Simulation summary

With RPBE//r²SCAN+rVV10, we obtain for the etch step (*Si)SiF3 + H2O(g) → *SiH + SiF3(OH)(g) (H2O breaking the last Si-Si back bond; once the site has reacted with 2 F2) on Si(100)-(2×1), with one F on each dimer atom (1.18 nm² cell) (remark: r2SCAN+rVV10 missed its lab check on barriers; a higher saddle may lie on the way; may include the relief of strain in an etched pit; the saddle covers only a later part of the step; the saddle covers only part of the step) an E<sub>a</sub>,rev (from adsorbed products) of 1.96 eV.

With RPBE//r²SCAN+rVV10, we obtain for the reaction O-H* + SiH2(NEt2)2 → O-SiH2(NEt2)* + HNEt2 (first ligand exchange) on a-SiO<sub>2</sub> with 4.1 OH/nm² (1.45 nm² slab cell) (remark: r2SCAN+rVV10 missed its lab check on barriers; a higher saddle may lie on the way; one patch of a glass that a learned potential made; the by-product is still bonded) an E<sub>a</sub>,rev (from adsorbed products) of 0.38 eV.